[r2SCAN ΔSCF on r2SCAN+rVV10 geometries] F-terminated amorphous HfO2 (6.7 F nm⁻²), surface Hf atom (bonded to 7 O, and to O of the adsorbate; 4.6 Å below the adsorbate-free surface's top heavy atom) beside reacted HCOOH (split into CHO2 (on Hf) and H (on O)), surface coverage 0.84 nm⁻² (remark: its lab check passed, but had no case like this; one small patch, and a learned potential made the glass; the surface is metastable, as it has a lower form; its calibration, in a metal, may not carry over; other products may be lower; less sure for a transition metal in a compound): Hf 4f7/2 BE (vs. E_vac of the adsorbate-free surface, one-point calibration to experiment) = 21.73 eV